First-principles data

Within band alignment (HSE06, as a correction to r²SCAN+rVV10), the (001) surface of scheelite-type BaWO4 (I41/a) is found to have a limiting barrier from silicon by HSE06 of 2.58 eV, a barrier for holes from silicon by HSE06 at the most stable face of 2.61 eV and a barrier for electrons from silicon by HSE06 at the most stable face of 2.58 eV.
Within band alignment (HSE06, as a correction to r²SCAN+rVV10), the (110) surface of MgCdZn2S4 (I-42m) (remark: from the mean of two faces 0.5 eV apart) is found to have a limiting barrier from silicon by HSE06 of 0.74 eV, a barrier for holes from silicon by HSE06 at the most stable face of 1.38 eV and a barrier for electrons from silicon by HSE06 at the most stable face of 0.74 eV.